Computed values

Compound  Space group  Case  Method  Remark  Result
ErPd2Si2  I4/mmm  point defect Ca_Er, on 1 of 5 sublattice sites  BEEF-vdW  -  average DOS within approximately ±0.4 eV of the Fermi level 1.083 states/eV per atom; spin polarisation of the electronic states near the Fermi level -52.79 %; M_tot per cell 10.18 Bohr magnetons; largest on-site spin moment 2.517 Bohr magnetons
TiMoS2Se2  Pm  -  GFN1-xTB (tight binding)  -  average DOS within approximately ±0.4 eV of the Fermi level 0.439 states/eV per atom
LaZn4  Cmcm  point defect V_Zn^0 (site 1 of 3), 30 atoms per supercell  r2SCAN  -  average DOS within approximately ±0.4 eV of the Fermi level 0.584 states/eV per atom
Ti2MoC3  Pnma  point defect Ta_Ti (site 1 of 2), on 1 of 16 sublattice sites  HSE06  doubtful: the cell isn't fully relaxed  average DOS within approximately ±0.4 eV of the Fermi level 0.249 states/eV per atom
NbIr  P4/mmm  Ag substituting for Nb, 1 in 16  LDA  -  average DOS within approximately ±0.4 eV of the Fermi level 0.827 states/eV per atom
Nb2Ru2Au  P4/mbm  point defect Ru_Nb^0, 30 atoms per supercell  HSE06  -  average DOS within approximately ±0.4 eV of the Fermi level 0.498 states/eV per atom
Ag3AsO4  P-43n  point defect Fe_As, on 1 of 4 sublattice sites  PBEsol  -  average DOS within approximately ±0.4 eV of the Fermi level 0.183 states/eV per atom; spin polarisation of the electronic states near the Fermi level 23.88 %; M_tot per cell 2.659 Bohr magnetons; largest on-site spin moment 1.635 Bohr magnetons
TiCr2  Fd-3m  -  AM05  -  average DOS within approximately ±0.4 eV of the Fermi level 0.661 states/eV per atom